{"compound": "SrSbP", "space_group": "#129", "method": "SevenNet-l3i5 (machine-learned potential)", "remark": "without LO-TO splitting", "highest zone-center phonon frequency [cm-1]": 342}